DFT results

LAK on r²SCAN+rVV10 geometries gives 2H-phase MoSe2 (P63/mmc) with 12.5% substitution of V for Mo (dopant density 2.0×10²¹ cm⁻³) (bulk layered structure, periodically repeated neutral impurities, r2SCAN+rVV10 lattice of the pure host, spin-orbit coupling not included) (remark: not checked against measurements) a mean energy of the majority-spin V d level in the valence band (above the valence band edge) of -0.780 eV, a bottom of the majority-spin V d level in the valence band (above the valence band edge) of -1.09 eV, a top of the majority-spin V d level in the valence band (above the valence band edge) of -0.190 eV, a filling of the majority-spin V d level in the valence band of 96 % and a share on V of the majority-spin V d level in the valence band of 30 %.